Q: What does HSE06-D3(BJ)//r2SCAN+rVV10 give for the reaction H2(g) + Cl* → H* + HCl(g) (exchange with a surface group; the two bonds swap partners) at a surface Si atom on Si(001)-2x1:Cl containing one C atom in the subsurface position right below the reaction site (A = 2.36 nm² per surface cell) (remark: not checked against measurements)?
A: The E_ads of the unreacted molecule (negative = bound) is -0.05 eV, the reaction energy ΔE, separated reactants → separated products is 0.70 eV, the reaction energy from separated reactants to adsorbed products, before desorption is 0.52 eV and the desorption energy of the gas-phase product is 0.18 eV.

Task: estimate the r2SCAN meta-GGA result for an O vacancy in a stack of amorphous SiO2 between W(110) electrodes with 1.8 more O per nm² (8.0 Å from the electrode's outer plane at interface 2, in the amorphous SiO2, at a site bonded to 2 Si, 8.8×10¹³ per cm²) (remark: one site in one model; includes a wider rearrangement of the stack; not checked against measurements).
Answer: defect formation energy, EF set by the metal electrode, μ from the total energy of the O2 molecule 5.86 eV, reaction energy for O scavenging from this site by the electrode, interstitial incorporation in its interior (negative = exothermic) 6.27 eV and relocation energy of oxygen from this site to the nearest interface (negative if favorable) 1.74 eV

Q: What does r2SCAN on r2SCAN+rVV10 geometries give for a surface Ti atom (bonded to 5 N, and to C of the adsorbate; 0.1 Å above the adsorbate-free surface's top heavy atom) beside intact adsorbed W(CO)6 on pristine TiN(100) (θ = 0.86 nm⁻²)?
A: The Bader charge on Ti in the ground state is 1.82 e and the Bader atomic charge q(Ti) in the core-hole final state, hole charge counted is 1.45 e.

Task: estimate the rev-vdW-DF2 result for *SiF3N(CH3)2 → *SiF2N(CH3)2 + *F on TaSi2(10-12) (Si-terminated) (remark: this method missed its lab check; DFT didn't follow the whole path).
Answer: Ea from the adsorbed reactant 0.53 eV and Ea,app (from the gas-phase reactant) -0.05 eV

Q: What does rev-vdW-DF2 give for the surface step NH3* + F* → NH2* + HF* on the (110) face of molybdenum (remark: not checked against measurements)?
A: The reaction energy with each species adsorbed separately is 0.85 eV.

Q: What does a mean-field microkinetic model on r2SCAN+rVV10//rev-vdW-DF2 (worse than guessing on published processes) give for thermal ALD of Rh on Rh(111) using Rh(acac)(cod) and N2H4 (doses: 10 Pa for 2 s then 100 Pa for 10 s, with 5 s purges, acac: acetylacetonate, cod: 1,5-cyclooctadiene) (remark: this model missed its lab check; the model has no sink for the precursor's carbon, so any that stays limits growth; the slab's lower magnetic state isn't used; no growth of Rh, with solid C favoured; that may be false, as this functional puts deposition too far uphill)?
A: The net growth per cycle (GPC) of Rh at 100 °C is 0.00 atoms/nm², the net growth per cycle (GPC) of Rh at 200 °C is 0.00 atoms/nm² and the net growth per cycle (GPC) of Rh at 300 °C is 0.00 atoms/nm².

Q: What does LAK ΔSCF on r2SCAN geometries give for a Zn atom (neighbours O at 1.90, 1.98, 2.02 and 2.06 Å; nearest metal Zn at 3.05 Å; 2.55 Å from the defect) at interstitial H (charge +1; as a hydroxyl; nearest metals Zn at 2.5 Å, Zn at 2.6 Å, In at 2.8 Å, Zn at 2.8 Å and Zn at 2.9 Å) in amorphous In-Ga-Zn oxide (In:Ga:Zn = 1:1:2) (remark: not checked against measurements; a learned potential made the glass; without the cell's charged background, about 0.2 eV higher per unit of positive charge)?
A: The Zn 2p XPS binding energy shift vs. the mean over Zn atoms in the defect-free film is -0.18 eV.

Task: estimate the ωB97X-D3(BJ) result for gaseous AlMeI⁺ (singlet, cation of: iodo(methyl)aluminium).
Answer: Hirshfeld charge on Al 0.81 e, methyl ligand Hirshfeld charge q(Me) 0.05 e and Hirshfeld charge on I 0.14 e

Q: What does RPA on r2SCAN's orbitals give for amorphous MgSiO3 with one added Al atom (in charge state +3, mean value across supercells) (remark: not checked against measurements; a learned potential made the glass; a lower path may be missing; from 1 of 2 cells)?
A: The Δ(migration barrier) vs r2SCAN, 10 Å from the lowest-energy site is -0.04 eV.

Q: What does r2SCAN+rVV10 give for the reaction AsH2C(CH3)3(g) → AsHC(CH3)3* + H* (dissociative adsorption) at the two atoms of the upper terrace's last dimer (bare Si and bare Si) on otherwise H-terminated Si(001)-(2×1) with rebonded SB steps (A = 4.73 nm² per surface cell)?
A: The TS distance between the As and Si atoms that become bonded is 2.39 Å, the TS distance between the H and Si atoms that become bonded is 2.28 Å, the TS bond length of the As–H bond that is cleaved is 1.61 Å and the lower limit of the transition-state imaginary frequency is 716 cm⁻¹.

Task: estimate the ωB97X-D3(BJ) result for gaseous PN (name: phosphorus mononitride).
Answer: Hirshfeld charge on P 0.30 e and Hirshfeld charge on N -0.30 e

Q: What does ωB97M-V//ωB97X-D3(BJ) give for gaseous Ni(CO)(N2) (name: carbonyl(dinitrogen)nickel) (remark: not checked against measurements; the double hybrid and the other functionals disagree)?
A: The vertical EA is 0.08 eV, the adiabatic electron affinity (EA_a) is 0.27 eV and the first VDE of the corresponding monoanion is 0.48 eV.

Task: estimate the r2SCAN on r2SCAN+rVV10 geometries result for the reaction Se-Se + HF → Se-F + H-Se of one molecule with one Se-Se bond in amorphous GeSe2 (lowest found in a search over such bonds) (remark: the same calculation in r2SCAN+rVV10 missed its lab check on reaction energies; a learned potential made the glass).
Answer: overall reaction energy from the free gas molecule and guest-free glass to the product (negative if downhill) 0.89 eV

Task: estimate the B2GP-PLYP-D3(BJ)//ωB97X-D3(BJ) result for gaseous InMe2(nPr) (name: dimethyl(propyl)indium) (remark: not checked against measurements).
Answer: vertical ionization energy 8.50 eV, adiabatic ionization potential 7.49 eV, adiabatic electron affinity (EA_a) 0.22 eV and first VDE of the corresponding monoanion 0.94 eV

Q: What does B3LYP-D4/C-PCM give for the second transition state in the aqueous cleavage of the Si-Br bond of SiH(SiH3)2-Br (a cluster model of silicon after a halogen's etch) by HF2⁻ (3 further explicit waters, etchant at 1 mol/L, associative path; at this point: Si-Br breaks)?
A: The distance between the central Si and the leaving Br is 2.572 Å and the magnitude of the imaginary wavenumber is 74 cm⁻¹.

Q: What does HSE06 hybrid DFT give for a vacancy of Al in wurtzite AlN (space group P63mc) (charge 0, spin 3/2, about C3v symmetry, nucleus: Al with 4 N at 1.87 to 1.89 Å, 1.88 Å from the atom with the most spin, mean of 3 alike) (remark: the isotropic part lacks core polarization)?
A: The ²⁷Al principal hyperfine constant Aii (smallest in magnitude) is -6.43 MHz, the ²⁷Al principal hyperfine constant Aii (middle in magnitude) is -7.65 MHz and the largest-magnitude principal value of the ²⁷Al hyperfine tensor is -7.88 MHz.

Q: What does r2SCAN meta-GGA give for interstitial oxygen in amorphous Ga2O3 (charge -2, as an oxide ion, with O bonded to Ga at 1.97 Å, Ga at 1.98 Å, Ga at 2.01 Å, Ga at 2.08 Å) (remark: a learned potential made the glass)?
A: The highest harmonic wavenumber of the defect with the host atoms frozen is 572 cm⁻¹ and the Bader partial charge on that oxygen is -1.34 e.

Q: What does CCSD(T)//ωB97X-D3(BJ) give for the NH3⁺ + TiF + 2e⁻ fragmentation channel of gas-phase TiF(NH3) under electron impact (remark: not checked against measurements; a ground state's spin is unsure)?
A: The thermodynamic threshold (T = 0 K) is 11.08 eV.

Task: estimate the PBE0-D3(BJ)//ωB97X-D3(BJ) result for the InF2 + HF abstraction channel of the gas-phase H + InF3 reaction (remark: the same calculation in ωB97M-V missed its lab check on activation energies).
Answer: H(TS) − H(separated reactants) at 298 K on the doublet (S = 1/2) surface -8.9 kJ/mol

Q: What does transition-state theory on ωB97M-V//PBE0-D3(BJ) give for the gas-phase reaction Ta(iPr)F4 → TaHF4 + propene (remark: not checked against measurements)?
A: The log10 k∞ (s⁻¹) at 200 °C is -2.9, the log10 k∞ (s⁻¹) at 300 °C is -0.2 and the log10 k∞ (s⁻¹) at 400 °C is 1.7.

Q: What does HSE06 ΔSCF on r2SCAN geometries give for a Ga atom (neighbours O at 1.85, 1.91, 1.96 and 2.06 Å; H at 1.67 Å; nearest metal Zn at 3.05 Å; 1.67 Å from the defect) at interstitial H (charge -1; as H on metal; nearest metals Ga at 1.7 Å, In at 2.3 Å, Ga at 2.5 Å, Ga at 2.6 Å and Zn at 3.1 Å) in InGaZnO4 quenched into the amorphous state at 270 K ps⁻¹ (remark: not checked against measurements; a learned potential made the glass; usually not the lowest form at this charge; without the cell's charged background, about 0.2 eV higher per unit of positive charge)?
A: The Ga 2p XPS binding energy shift vs. the mean over Ga atoms in the defect-free film is -0.65 eV.

Q: What does ωB97M-V//PBE0-D3(BJ) give for the gas-phase reaction La(NMe2)3 + NH3 → La(NH2)(NMe2)2 + HNMe2 (remark: not checked against measurements)?
A: The reaction enthalpy at 298 K is 0.3 kJ/mol, the reaction Gibbs free energy at 298 K and 1 bar is -8 kJ/mol, the reaction Gibbs free energy at 500 K and 1 bar is -15 kJ/mol and the reaction Gibbs free energy at 700 K and 1 bar is -22 kJ/mol.

Task: estimate the RPBE-D3//r2SCAN+rVV10 result for fluorinated α-Al2O3(0001) (15.3 bridging F/nm²) with adsorbed CO (adsorbed without dissociation, 0.73/nm²) (remark: not checked against measurements).
Answer: binding energy to the surface (negative if bound) -0.12 eV

Task: estimate the ωB97M-V//PBE0-D3(BJ) result for the gas-phase reaction WCl5(NEt2) → WCl5 + NEt2 (remark: not checked against measurements; unsure, as CCSD(T) disagrees; spin-orbit coupling is treated only roughly).
Answer: DH_298 (bond dissociation enthalpy) 178.2 kJ/mol, reaction Gibbs free energy at 298 K and 1 bar 117 kJ/mol, reaction Gibbs free energy at 500 K and 1 bar 76 kJ/mol and reaction Gibbs free energy at 700 K and 1 bar 37 kJ/mol